r²SCAN run on ScTi4N5 (Immm) finished: bulk elastic modulus = 277 GPa
r2SCAN+U run on K4Mg3VF12 (Im-3m) finished: bulk elastic modulus = 78 GPa
r²SCAN run on monoclinic cesium bisulfate finished: bulk elastic modulus = 18 GPa
r²SCAN run on tetragonal CaTiRh (P4/nmm) finished: bulk elastic modulus = 59 GPa
r²SCAN run on tetragonal YAg4 (I4/m) finished: bulk elastic modulus = 90 GPa
r2SCAN+rVV10 run on BaSrCu2Sb2 (P-3m1) finished: bulk elastic modulus = 54 GPa
r²SCAN run on Mn2NbAl (Fm-3m) finished: bulk elastic modulus = 103 GPa
r²SCAN run on orthorhombic Mn3P (Cmcm) finished: bulk elastic modulus = 103 GPa
r²SCAN run on tetragonal FeRh2Ir5 (I4/mmm) finished: bulk elastic modulus = 318 GPa
r²SCAN run on tetragonal TiRh3In2 (P4/mmm) finished: bulk elastic modulus = 178 GPa
r²SCAN run on cubic AgZnF3 (Pm-3m) finished: bulk elastic modulus = 99 GPa
r²SCAN run on Ca2Rh4GeAs3 (P-4m2) finished: bulk elastic modulus = 130 GPa